{"compound": "NpAl3", "space_group": "Pm-3m", "system": "neutral V_Al center, 32-atom cell, Al-rich growth conditions", "method": "PET-OMat-S (machine-learned potential)", "remark": "not the ground state", "E_form [eV]": 1.81}
{"compound": "ordered In0.5Ga0.5S", "space_group": "I4/mcm", "system": "neutral S_i center, 32-atom supercell, referenced to the pure elements", "method": "PBEsol", "E_form [eV]": 1.66}
{"compound": "LaPdIn4Ga2", "space_group": "P4/mmm", "system": "neutral O_i center, 32-atom supercell, referenced to the pure elements", "method": "r2SCAN+D3(BJ)", "E_form [eV]": -2.66}
{"compound": "La2PdZn4Ga3", "space_group": "P-4m2", "system": "neutral Zn_i center, 30-atom supercell, referenced to the pure elements", "method": "PBEsol", "E_form [eV]": 1.07}
{"compound": "Zr6NbC7", "space_group": "R-3m", "system": "neutral V_Zr center (site 1 of 3), 42-atom supercell, referenced to the pure elements", "method": "r2SCAN", "remark": "doubtful: the cell's symmetry or starting geometry may have kept it from a lower structure", "E_form [eV]": 9.49}
{"compound": "B2 BeTi", "system": "neutral V_Ti center, 64-atom cell, Be-rich growth conditions", "method": "r2SCAN", "remark": "doubtful", "E_form [eV]": 2.53}
{"compound": "Cs2RhF4Cl2", "space_group": "I4/mmm", "system": "neutral Cl vacancy, 36-atom cell, from the pure elements", "method": "r2SCAN", "E_form [eV]": 1.68}
{"compound": "Fe5Co6Ge", "space_group": "Immm", "system": "neutral V_Co center (next to 7 Fe and 1 Ge), 24-atom supercell, referenced to the pure elements", "method": "r2SCAN", "E_form [eV]": 1.74}
{"compound": "Zr4AgZn", "space_group": "P4/mmm", "system": "neutral Zn-on-Zr antisite (13-fold site), 24-atom cell, from the pure elements", "method": "SevenNet-l3i5 (machine-learned potential)", "E_form [eV]": 0.52}
{"compound": "Hf5Zr3N2", "space_group": "C2/c", "system": "neutral O interstitial, 40-atom cell, from the pure elements", "method": "HSE06", "remark": "doubtful: it includes the strain energy of another functional's geometry", "E_form [eV]": -5.37}
{"compound": "Sc3In3Al2N8", "space_group": "P3m1", "system": "neutral O_i center, 32-atom supercell, referenced to the pure elements", "method": "LDA", "remark": "doubtful: it includes the strain energy of another functional's geometry", "E_form [eV]": -0.46}
{"compound": "V5Se2S2", "space_group": "C2/m", "system": "neutral vanadium-on-Se antisite, 27-atom supercell, referenced to the pure elements", "method": "LDA", "remark": "doubtful: it includes the strain energy of another functional's geometry", "E_form [eV]": 3.65}
{"compound": "Ti5Ge3N", "space_group": "P63/mcm", "system": "neutral V_N center, 36-atom supercell, referenced to the pure elements", "method": "MACE-MPA-0 (machine-learned potential)", "E_form [eV]": 2.60}
{"compound": "Mg3Cd3Zn2Se8", "space_group": "P-4", "system": "neutral V_Se center (next to 2 Cd, 1 Mg and 1 Zn), 32-atom supercell, referenced to the pure elements", "method": "r2SCAN", "E_form [eV]": 3.12}
{"compound": "Si3As4", "space_group": "P-43m", "system": "neutral As-on-Si antisite, 28-atom cell, As-rich", "method": "r2SCAN", "E_form [eV]": 0.82}
{"compound": "La2Sc2Bi2P", "space_group": "I4/mmm", "system": "neutral V_La center, 35-atom supercell, referenced to the pure elements", "method": "optPBE-vdW", "remark": "doubtful: it includes the strain energy of another functional's geometry", "E_form [eV]": 1.79}
{"compound": "Ca2Ag5Zn2", "space_group": "P4/mmm", "system": "neutral Ca interstitial, 36-atom cell, from the pure elements", "method": "r2SCAN", "E_form [eV]": 1.41}
{"compound": "VMnNi14", "space_group": "P4/mmm", "system": "neutral vanadium-on-Ni antisite (site 5 of 5), 32-atom supercell, referenced to the pure elements", "method": "N12", "remark": "doubtful: it includes the strain energy of another functional's geometry", "E_form [eV]": -0.55}
{"compound": "Mg3IrZn8", "space_group": "Cm", "system": "neutral V_Zn center (site 3 of 4), 36-atom supercell, referenced to the pure elements", "method": "HSE06", "remark": "doubtful: it includes the strain energy of another functional's geometry", "E_form [eV]": -0.07}
{"compound": "NaRaIrH6", "space_group": "F-43m", "system": "neutral Ra vacancy, 36-atom cell, from the pure elements", "method": "r2SCAN+rVV10", "E_form [eV]": 8.56}
{"compound": "In2Al2AsSb3", "space_group": "Pm", "system": "neutral V_In center (next to 4 Sb), 32-atom supercell, referenced to the pure elements", "method": "PBEsol", "E_form [eV]": 1.86}
{"compound": "La2Ir3PtSn4", "space_group": "P-4m2", "system": "neutral Ir vacancy (5-fold site), 30-atom cell, from the pure elements", "method": "r2SCAN", "E_form [eV]": 1.06}
{"compound": "ordered In0.6Ga0.4N", "space_group": "Imm2", "system": "neutral In_Ga center, 30-atom supercell, referenced to the pure elements", "method": "r2SCAN", "E_form [eV]": 1.13}
{"compound": "WMoRuRh", "space_group": "Pmmm", "system": "neutral Ru_W center, 32-atom supercell, referenced to the pure elements", "method": "r2SCAN", "E_form [eV]": 0.04}